Calculated properties

When ordered Sn0.05Ge0.05Si0.9 in Cm, no. 8 is calculated with SCAN (remark: doubtful), the mean electron mass is 0.27 m_e.

We ran GLLB-SC on orthorhombic GeS in Pnma, no. 62 (remark: doubtful) and found that its mean electron mass is 0.34 m_e.

We ran DFT-PBE on niobium tungsten oxide (Nb2WO8) in Cmmm, no. 65 and found that its mean electron mass is 0.37 m_e.

We ran PBEsol+D3(BJ) on copper iodide (CuI) in P3m1, no. 156 and found that its mean electron mass is 0.22 m_e. When CuI (F-43m) is measured, the electron mass is 0.33 m_e (weighted average over directions).

When a 2D sheet of ordered Sb2S1.5Te1.5 in C2/m, no. 12 (1 layer) is calculated with PBE+D3(BJ), the mean electron mass is 0.13 m_e.

When HfTi2SiO8 in Pm is calculated with DFT-PBEsol, the mean electron mass is 1.06 m_e.

When MgCdAl2In2S8 in Imm2 is calculated with DFT-PBE, the mean electron mass is 0.55 m_e.

When ScTaO4 in Cmc21 is calculated with revPBE, the mean electron mass is 2.22 m_e.